Simulation summary

| Compound | Space group | Theory | Remark | Formation energy from the elements [eV per atom] |
|---|---|---|---|---|
| Sc3MoSn2N2 | P3m1 | DFT (r2SCAN) | - | -1.1 |
| Ga3GeMg6Si2 | C2 | AM05 | doubtful: it includes the strain energy of another functional's geometry | -0.1 |
| BeSSe2TeZn3 | Cm | PET-MAD-S 1.6 (machine-learned potential) | - | -0.8 |
| C2MoSi | P3m1 | MACE-MPA-0 (machine-learned potential) | - | 0.1 |
| Br4Cl2Cs5Rb | C2/m | r2SCAN+D3(BJ) | - | -2.2 |
| ZrTaTi2Ge2 | P4mm | RPA@r2SCAN | - | -0.6 |
| K2LiNaSSe | Pmm2 | PET-MAD-S 1.6+D3(BJ) (machine-learned potential) | - | -1.4 |
| KLiMgSe2 | I-4m2 | vdW-DF-cx | - | -1.4 |